Simulation summary

compound, symmetry, method, remark, result
YInBi2, P4/mmm, r2SCAN+rVV10, -, DOS(E_F) 0.56 per eV per atom
CaAg2AlF8, P2/m, r2SCAN, -, VBM offset between the two spin channels 0.34 eV; absolute difference between majority- and minority-spin CBM energies 3.16 eV
Y3Mg3PtGe2, P-62m, r2SCAN, -, average imaginary part of the interband relative permittivity (800–2500 nm) 23
ordered Rb1.5Na0.5AuAs, Pm, r2SCAN+rVV10, -, effective hole mass parallel to b 2.1 m0; effective mass of holes at an angle of 9° to [101] 2.2 m0; effective mass of holes at an angle of 11° to [10−1] 5.6 m0
La2NiSi2, C2/m, r2SCAN, "metallic, and in good metals electrons carry most of the heat", bulk-to-shear modulus ratio 1.80; longitudinal wave speed c_L 4.65 km/s; shear-wave speed c_s 2.63 km/s; average speed of sound 2.92 km/s; characteristic Debye temperature Θ 308 K; lower limit of lattice thermal conductivity 0.69 W m-1 K-1
HfPtIn, P-62c, r2SCAN, -, Im ε_inter at ħω = 3 eV 15; Im ε_inter at ħω = 5 eV 12
CuVO3, Im-3, r2SCAN, -, magnitude of the O quadrupole coupling constant 1.61 MHz; highest ν_NQR(O) 0.470 MHz
Rb2TlBi, P2_1/m, r2SCAN+rVV10, -, average Rb Bader charge 0.71 e; average Tl Bader charge -0.30 e; average Bi Bader charge -1.12 e
BaIn2Bi, Cmcm, r2SCAN+rVV10, -, Im ε_inter at ħω = 0.5 eV 24; Im ε_inter at ħω = 0.75 eV 22; Im ε_inter at ħω = 1 eV 26; Im ε_inter at ħω = 1.25 eV 16; Im ε_inter at ħω = 1.5 eV 13; Im ε_inter at ħω = 2 eV 15
Ba5Fe3F19, I4/m, r2SCAN+U, -, energy offset ΔE to the next same-spin valence band 0.00 eV
CrIrI6, C2, r2SCAN+U+rVV10, -, heat of formation -0.37 eV/atom
CsMgAcF6, Imma, HSE06, -, theoretical energy gap 8.29 eV